DFT results

[PBEsol+D3] body-centered tetragonal In, +2% uniaxial strain parallel to [001]: near-Fermi-level density of states (DOS, window half-width ≈ 0.2 eV) = 0.398 states/eV per atom, average Fermi velocity = 16.33 10⁵ m/s
[PBEsol] Ag6Au (space group R-3m, #166), pressurized to 10 GPa: near-Fermi-level density of states (DOS, window half-width ≈ 0.2 eV) = 0.262 states/eV per atom
[HSE06] LiAg4Sc5 (space group P4/mmm, #123): near-Fermi-level density of states (DOS, window half-width ≈ 0.2 eV) = 0.663 states/eV per atom
[HSE06] PtW3 (space group Pm-3n, #223), lattice fixed to that of Nb3Pt: near-Fermi-level density of states (DOS, window half-width ≈ 0.2 eV) = 0.698 states/eV per atom
[LDA] BaAgZn6 (space group P4/mmm): near-Fermi-level density of states (DOS, window half-width ≈ 0.2 eV) = 0.499 states/eV per atom
[MS-PBEl] Ir2W3Zr3 (space group Pmm2, #25), lattice fixed to that of Zr3Nb3Ir2: near-Fermi-level density of states (DOS, window half-width ≈ 0.2 eV) = 0.713 states/eV per atom
[HISS+SOC] ordered Zr1.5Ti0.5CGa (space group P3m1, #156): near-Fermi-level density of states (DOS, window half-width ≈ 0.2 eV) = 0.231 states/eV per atom
[MS-PBEl] Pd5AuBi (space group P4/mmm): near-Fermi-level density of states (DOS, window half-width ≈ 0.2 eV) = 0.676 states/eV per atom
[optB88-vdW] NbPtS4 (space group P2/m): near-Fermi-level density of states (DOS, window half-width ≈ 0.2 eV) = 0.618 states/eV per atom
[MS0] GaFeY (space group P4/nmm, #129) (remark: doubtful: the cells may be in different spin or electronic states, so their differences needn't come from the stated change): near-Fermi-level density of states (DOS, window half-width ≈ 0.2 eV) = 0.493 states/eV per atom
[SCAN+rVV10] Al4Co2RhRu (space group I4/mmm, #139), -0.75% biaxial strain parallel to (001): near-Fermi-level density of states (DOS, window half-width ≈ 0.2 eV) = 0.236 states/eV per atom
[r²SCAN+rVV10] PbNi4Ca4 (space group C2/m, #12): near-Fermi-level density of states (DOS, window half-width ≈ 0.2 eV) = 0.598 states/eV per atom